r²SCAN predicts that the (100) surface of Hf2TiSi2 [P4/mbm] (10.1 Å film) has a D(E) averaged from about 0.2 eV below to about 0.2 eV above EF of 0.891 states/eV per atom.

GGA-PBEsol predicts that Sb substituting for Zn in Zn2HfO4 [#12] (1/10 substitution) has a theoretical maximum gap around the Fermi energy of 1.944 eV and a theoretical E_LUMO − E_HOMO of 0.465 eV.

GGA-PBEsol gives La3Pt4Ge2 [C2/m] a mean atomic volume of 22 Å3/atom.

r2SCAN+SOC predicts that Nb4InC2P [#187] (remark: doubtful: it includes the strain energy of another functional's geometry) has a heat of formation of -0.7 eV atom⁻¹.